Compound & System & Theory & Remark & ¹⁷O QCC (C_Q) [MHz] & η (EFG) \\
\hline
amorphous form of InGaZnO4 & O atom (bonded to 1 In, 1 Ga and 2 Zn; 3.46 Å from the defect) at an O vacancy (charge 0; the missing O was bonded to 1 Ga and 3 Zn; nearest metals Zn at 1.7 Å, Zn at 1.8 Å, Ga at 1.8 Å, Zn at 2.6 Å and In at 3.4 Å) & r2SCAN & such values missed their lab check; a learned potential made the glass & 1.90 & 0.80 \\